[rev-vdW-DF2] OH-terminated α-Al2O3(0001) with a bridging OH density of 15.3 nm⁻², ordered monolayer of the aminosilane C15H35NOSi (O-H* + R-SiMe2(NMe2) → O-SiMe2R* + HNMe2, R = 11-hydroxyundecyl), coverage 3.41 molecules nm⁻², 2 per surface cell (remark: not checked against measurements): reaction energy per molecule (from the uncoated surface and the gas, negative if favourable) = -0.24 eV, reaction energy per area (from the uncoated surface and the gas, negative if favourable) = -0.8 eV/nm²
[r2SCAN meta-GGA] Ru in P63/mmc, cleavage through a sheet of Pt on Ru sites in the (0001) plane, 3.95 Pt per nm² or 1 per 4 primitive cells of the plane, neutral cell, cut between atomic planes 2.13 Å apart: rigid separation energy (at a rigid opening of 0.25 Å) = 0.459 J/m², rigid separation energy (at a rigid opening of 0.45 Å) = 1.150 J/m², rigid separation energy (at a rigid opening of 0.51 Å) = 1.371 J/m², rigid separation energy (at a rigid opening of 0.65 Å) = 1.884 J/m², rigid separation energy (at a rigid opening of 0.9 Å) = 2.734 J/m², rigid separation energy (at a rigid opening of 1.4 Å) = 3.995 J/m²
[HSE06-D3(BJ)//r²SCAN+rVV10 with a ωB97M-V cluster correction] hydrogen-passivated Ge(100)-2×1 surface with one hydrogen atom on each dimer atom, etch step (*Ge)2(*GeH)Ge• + CH2F2(g) → (*Ge)2(*GeH)GeF + CH2F(g) (the dangling bond taking F from CH2F2), cell area 1.28 nm² (remark: r2SCAN+rVV10 missed its lab check on barriers; semilocal DFT tends to lower or remove radicals' barriers): activation barrier (from the adsorbed state) = 1.67 eV, transition-state energy (relative to the separated reactants) = 1.46 eV, reverse barrier (from the adsorbed products) = 1.27 eV, overall barrier (largest rise from any state to a later one, desorption included) = 1.67 eV
[r²SCAN on r²SCAN+rVV10 geometries] HfO2(-111) (monoclinic, hydroxylated, 2.3 terminal OH nm⁻² + 2.3 bridging OH nm⁻²), O atom (in C6H14O2Ti; bonded to C and Ti) of the adsorbed product of the step O-H* + O-Ti(OiPr)3* → (O)2Ti(OiPr)2* + iPrOH (earlier: Ti(OiPr)4 binds at O-H and loses OiPr as iPrOH), areal coverage of 0.76 per square nanometer (remark: the product may have lower forms): Bader charge of O (ground state) = -1.13 e, Bader charge of O (with the core hole, counting its charge) = -0.69 e, adsorbate's gain of Bader electrons with the core hole (which overstates the charge transfer) = 0.31
[ωB97X-D3(BJ)] gaseous RhH(Me-amd)(OH)(CO)2, Me-amd: N,N'-dimethylacetamidinate (remark: a species has a lower, rearranged form): dipole moment = 1.30 D
[r2SCAN meta-GGA] hexagonal GeO2, Se substituting for O (Se_O) (remark: this charge state isn't settled): distance from the Se atom to its nearest neighbour, O (charge +4) = 1.77 Å, displacement of the Se atom from the lattice site (charge +4) = 0.98 Å, distance from the Se atom to its nearest neighbour, O (charge +3) = 1.73 Å, displacement of the Se atom from the lattice site (charge +3) = 1.36 Å, distance from the Se atom to its nearest neighbour, O (charge +2) = 1.91 Å, displacement of the Se atom from the lattice site (charge +2) = 1.32 Å
[PBEsol on HSE06 geometries] alpha-quartz SiO2 in P3221, Pb substituting for Si (Pb_Si), q = -1, S = 1/2, approximately C1 symmetry: net spin on all the O atoms = 0.67 electrons, net spin on all the Pb atoms = 0.30 electrons, net spin on all the Si atoms = 0.02 electrons
[r2SCAN meta-GGA] Y_i in a-SiCN:H ([H] = 21 at.%), for q = +3, averaged over cells with only the lowest-energy site of each counted (remark: the glass is a bond-switching model; the guest binds to a flaw of the glass in some cells): Bader charge of Y = 2.15 e, net spin moment = 0.0 μB
[HSE06 hybrid DFT] baddeleyite (ZrO2), complex formed by a H interstitial defect and La substituting for Zr (H_i–La_Zr), charge -1, spin 1/2, about C1 symmetry, nucleus: La with 7 O at 2.26 to 2.46 Å, part of the defect, 3.61 Å from the atom with the most spin (remark: hardly checked against measurements for such a metal; this charge is never the stable one; the isotropic part lacks core polarization): isotropic ¹³⁹La hyperfine coupling a = -3.75 MHz, axial ¹³⁹La hyperfine coupling b (A∥ = a + 2b) = 0.45 MHz
[TASK] an Al vacancy near the interface of SiO2 on the polar faces of Al0.25Ga0.75N, 1.4 Å into the Al0.25Ga0.75N from interface 2, the N face, (000-1), of Al0.25Ga0.75N against SiO2, at a site bonded to 4 N (remark: one site in one model; the same calculation in HSE06 missed its lab check): transition level above valence band of Al0.25Ga0.75N (-1/-2) = 1.69 eV, transition level above valence band of Al0.25Ga0.75N (-2/-3) = 2.57 eV
[RPBE on r²SCAN geometries] Ni2Si in Pnma, Bi substituting for Ni (Bi_Ni), lowest-energy inequivalent site (remark: not checked against measurements): solution energy (against bulk Bi and bulk Ni) = 5.20 eV
[DD-r²SCAN] rutile TiO2 in P42/mnm, Ga on Ti's site, net spin 1 μB at charge 0 and 0 μB at charge -1 (remark: depends on the cell's size; the host itself traps this carrier about as well): transition level above valence band (0/-1) = 0.39 eV, transition level below conduction band (0/-1) = 3.09 eV
[ωB97M-V/C-PCM//B3LYP-D4 with no outer waters] conversion of [Zr(OH)4(H2O)2] to [Zr(C6H5O)(OH)3(H2O)2] in water with uptake of C6H6O and release of H2O, ligand, in any protonation state: phenolate (remark: not checked against measurements, and ωB97M-V/SMD's mean absolute error on binding constants is 9.3 log units): log10 of the equilibrium constant at 25 °C = 1.5
[r2SCAN meta-GGA] excess Li atom in non-crystalline Ta40W35Si25, geometry-optimized from the largest cavities, site average (remark: this method missed its lab check; a learned potential made the glass; other atoms move most in some hops; the glass settled further at some sites; single hops understate the barrier to diffusion): barrier of the easiest single hop = 1.12 eV, solution energy at the easiest hop's saddle (against bulk Li) = 1.98 eV
[HSE06 (relaxed in HSE06) + transition-state theory with r²SCAN prefactors] amorphous SnO2 containing an H_i defect, averaged across sites (remark: a learned potential made the glass; not checked against measurements; only 6 of 18 sites gave a value; in r2SCAN it would probably ionise first at some sites): log10 of the lowest-barrier hop's rate per second (charge -1, H moves among the metals, at 100 °C) = 2.0, log10 of the lowest-barrier hop's rate per second (charge -1, H moves among the metals, at 250 °C) = 5.0, log10 of the lowest-barrier hop's rate per second (charge -1, H moves among the metals, at 400 °C) = 6.7
[GGA-PBEsol] Sc in the Σ5 (001) twist grain boundary of BCC Mo, one solute per 0.99 nm² of boundary area (remark: only its sign in r2SCAN was checked against measurements): Rice-Wang change in the work of separation per solute atom (negative if embrittling) (solute at its most stable site on either fracture surface) = -1.29 eV
[r²SCAN+rVV10 on rev-vdW-DF2 geometries] pristine NiAl(110), ordered monolayer of the phosphonic acid C8H19O3P (R-PO(OH)2 → RPO3H* + ½ H2, R = octyl) (remark: not checked against measurements; a small difference, which magnifies errors): reaction energy per added molecule (on going from 3.46 to 4.33 per nm², negative if favourable) = -3.4 eV
[r²SCAN+rVV10] polar Pca2_1 HfO2(111) slab between the (0001) faces of two rhenium electrodes shorted together, 6 cation planes thick, hcp Re strained to fit the film, abrupt single-domain model, polarization counted from cubic fluorite, at the interface that the polarization points toward (remark: not checked against measurements): areal density of contacts from the film's O to the electrode's Re = 6.7 per nm², shortest length of contacts from the film's O to the electrode's Re = 2.07 Å, mean length of contacts from the film's O to the electrode's Re = 2.14 Å, areal density of contacts from the film's Hf to the electrode's Re = 31.2 per nm², shortest length of contacts from the film's Hf to the electrode's Re = 2.96 Å, mean length of contacts from the film's Hf to the electrode's Re = 3.42 Å
[ωB97X-D3(BJ)] transition state of the gas-phase reaction CoCp(CO)2 + Si(OCH3)(OSiH3)3 → Co(CH3O)(CO)2 + Si(OSiH3)3(cyclo[CHCHCHCHCH]), triplet path, step 1 of 2; second reactant: a molecular model of a methoxy group; surface modeled: silica: Co-C distance (bond that the reaction breaks) = 2.13 Å, Co-C Mayer bond order (bond that the reaction breaks) = 0.82, Si-O distance (bond that the reaction breaks) = 1.74 Å, Si-O Mayer bond order (bond that the reaction breaks) = 0.78, Co-O distance (bond that the reaction forms) = 2.06 Å, Co-O Mayer bond order (bond that the reaction forms) = 0.27
[r²SCAN+rVV10 on rescaled rev-vdW-DF2 geometries] atomic F adlayer on the Si-terminated IrSi(011) surface, b shortest, c longest axis, F at 5.1 atoms/nm² (remark: the same calculation in rev-vdW-DF2 missed its lab check on pure metals): mean adsorption energy per F atom (F taken from gaseous HF minus ½ H2, negative if exothermic) = -1.75 eV
[HSE06 ΔSCF on r²SCAN+rVV10 geometries] GaN(0001) surface with 3/4 of the topmost Ga atoms terminated by OH and the remaining 1/4 by H2O, C atom (in C5H16NSi, which has no bond to the surface; bonded to 3 H and N; one of 2 alike) of reacted SiMe3(NMe2) (turned into C5H16NSi (with H from the slab, with no bond to the surface)), areal coverage of 0.95 per square nanometer (remark: not checked against measurements; the slab has an unscreened polarization field; the surface is metastable, as it has a lower form; other products may be lower): core-level C 1s binding-energy shift (relative to C bonded to 3 H and N in gaseous SiMe3(NMe2)) = 0.55 eV
[LAK on r²SCAN geometries] amorphous InZnO_x (In/Zn = 1/3), O atom (bonded to 1 In and 4 Zn; 3.24 Å from the defect) at an O vacancy with one H 2.4 Å away (charge -1; as H on metal; the missing O was bonded to 1 In and 3 Zn; the metals nearest to the vacant site are In at 1.7 Å, Zn at 1.8 Å, Zn at 2.0 Å, Zn at 2.3 Å and In at 3.3 Å) (remark: such values missed their lab check; a learned potential made the glass; it may ionize in a larger cell; metals trap two of the electrons, and in HSE06 such forms are almost never as stable as charge +1): quadrupole coupling C_Q of ¹⁷O = 2.31 MHz
[GGA-PBEsol] diffusion of the Si self-interstitial along the coincidence interface of B20 CoSi(001) with Ru(0001), 5:15 lattice match, 11.6° rotation, strains of 2.5% and -1.4% in Ru (remark: the same calculation in r2SCAN missed its lab check; an idealized interface; not relaxed in its magnetic state; the defect's lowest form includes an antisite, and might come apart; the interface was relaxed in a higher electronic state): migration barrier in the easiest direction minus the bulk's = 1.08 eV
[r2SCAN meta-GGA] O interstitial defect in the vicinity of the monoclinic HfO2(001)/a-SiO2 interface, 6.3 Å into the monoclinic HfO2 from interface 1, bonded to 3 Hf + 1 O at charge +2, bonded to 3 Hf at charge -2 (remark: one site in one model; the defect moves or rebonds away from this site; its depth differs with its charge; the same calculation in HSE06 missed its lab check): effective correlation energy U (charge -1) = -0.35 eV
[one-shot HSE06 on r²SCAN+rVV10 orbitals and geometries] freestanding (101)-oriented Hf0.5Zr0.5O2 thin film 8 cation layers thick, cut from the ferroelectric orthorhombic Pca2_1 phase, c as the polar axis, Hf and Zr alternating plane by plane, each face of the 37 Å² slab cell carrying 3 × (NH instead of O) (remark: not checked against measurements; it may have no barrier to the lower form; sensitive to the arrangement of H; only metastable; the k-mesh can miss a band edge): electron affinity (from the bulk band edge, polarization's positive face) = -0.04 eV, electron affinity (from the bulk band edge, polarization's negative face) = 1.73 eV
[ωB97M-V/C-PCM//B3LYP-D4] Cd-Te bond-breaking step in wet etching of CdTe (modeled by the Cd(OH)(H2O)2-TeH cluster) by liquid water, hydrolytic cleavage in neat water with 3 additional explicit waters (remark: this method missed its lab check; the metal has fewer neighbors than in many solids, so may react far more easily than its film; the metal may hold too few waters; ωB97M-V's barriers on metals are below measured ones): Gibbs energy barrier at 25 °C (largest rise from the reactants or any minimum reached first) = 68.8 kJ/mol, log10 of the Eyring rate per bond in s⁻¹ (25 °C, in pure water) = 0.7
[r2SCAN meta-GGA] silver interstitial in amorphous SiOCN with 11% hydrogen, +1 charge state, average over supercells (remark: the glass is a bond-switching model): Bader charge of Ag (at the transition state of migration) = 0.70 e, net spin moment (at the transition state of migration) = 0.0 μB, distance from Ag to its nearest atom (at the transition state of migration) = 2.31 Å, strain energy of the glass (at the transition state of migration) = 0.49 eV
[r²SCAN+rVV10] antipolar orthorhombic Pbca ZrO2 with cation fractions of 6.25% lanthanum and 6.25% niobium, film constrained in plane to the (001) net of the polar phase, biaxially strained by 0%, own lowest-energy orientation, alloy modeled by one Zr28La2Nb2O64 SQS: mean Bader charge of La = 2.15 e, mean Bader charge of Zr = 2.69 e, mean Bader charge of Nb = 2.88 e, mean Bader charge of O = -1.33 e
[ωB97M-V//r²SCAN+rVV10] bare GaAs(110), reaction PH3(g) → PH2* + H* (dissociative adsorption; PH2 goes to the In atom and H to the As atom) at two bonded surface atoms (bare In and bare As), 1.35 nm² supercell (remark: r2SCAN+rVV10 missed its lab check on barriers): transition-state energy (relative to the separated reactants) = 1.03 eV, reverse barrier = 1.54 eV
[HISS] ZnO, P substituting for O (P_O), M_tot = 0 μ_B at q = +3, M_tot = 1 μ_B at q = +2, metastable state at q = +3 (remark: the same atoms are lower as another defect; it has rearranged away from the named sites; one charge is never the lowest (negative U); this method missed its lab check): transition level above valence band (+3/+2) = 2.48 eV, transition level below conduction band (+3/+2) = 0.98 eV
[DD-PBE0 on HSE06 geometries] AlN, Ta substituting for Al (Ta_Al), charge -1, spin 3/2, about Cs symmetry, nucleus: Al with 4 N at 1.85 to 1.92 Å, 2.93 Å from the atom with the most spin, mean of 2 alike (remark: sensitive to the k-mesh; the isotropic part lacks core polarization): isotropic ²⁷Al hyperfine coupling a = 7.53 MHz, axial ²⁷Al hyperfine coupling b (A∥ = a + 2b) = -0.35 MHz
[HSE06 hybrid DFT] hexagonal La2O3 in P-3m1, N substituting for O (N_O), spin-polarized, total moment 1 μB at charge state 0 and 0 μB at charge state -1 (remark: the host also self-traps holes; such values missed their lab check): emission width at 0 K (hole capture at charge -1) = 0.42 eV